{"compound": "Ti2CO2", "space_group": "I-4m2", "system": "two-dimensional (2D) nanosheet, 1 layer", "method": "LDA", "ionisation energy [eV]": 7.10}
{"compound": "Hg3O2Cl2(010) surface", "space_group": "P21/c", "system": "10.6 Å film", "method": "PBE", "remark": "doubtful: the cells may differ in a second way, such as a distortion that only some of them made, so their differences needn't come from the stated change", "ionisation energy [eV]": 6.88}
{"compound": "diamond cubic silicon(001) surface", "space_group": "Fd-3m", "system": "16.3 Å film, hydrogen-capped", "method": "r2SCAN", "ionisation energy [eV]": 5.02}
{"compound": "Ge4H", "system": "sheet, with Cl for the outermost H", "method": "revPBE+D3(BJ)", "ionisation energy [eV]": 5.82}
{"compound": "Zn3O2S(100) surface", "space_group": "Imm2", "system": "5.2 Å film", "method": "HSE06@PBE", "ionisation energy [eV]": 7.20}
{"compound": "Sn3S2Se4", "space_group": "C2/m", "system": "two-dimensional (2D) nanosheet, 1 layer", "method": "PBE+D3(BJ)", "ionisation energy [eV]": 5.98}
{"compound": "B1 aluminum nitride(001) surface", "system": "10.1 Å film", "method": "HSE06@PBE", "ionisation energy [eV]": 5.61, "experimental value": "AlN (P63mc): ionisation energy 9.5 eV (air-exposed epitaxial film, unchanged after sputter and anneal, synchrotron ARUPS)"}
{"compound": "3C-silicon carbide(110) surface", "space_group": "F-43m", "system": "7.8 Å film, hydrogen-capped", "method": "PBE", "ionisation energy [eV]": 5.11}
{"compound": "lithium nitride hydride(001) surface", "space_group": "I41/a", "system": "7.4 Å film", "method": "PBE0@PBE", "ionisation energy [eV]": 3.58}
{"compound": "alpha-lead dioxide(100) surface", "system": "5.1 Å film", "method": "r2SCAN", "ionisation energy [eV]": 7.70}
{"compound": "CdSnSb2 (cadmium tin antimonide)", "space_group": "R3m", "system": "(11-20) surface plane, 9.4 Å film", "method": "PBEsol", "ionisation energy [eV]": 4.48}
{"compound": "rutile hafnium oxide(100) surface", "system": "4.9 Å film", "method": "PBEsol", "ionisation energy [eV]": 7.71}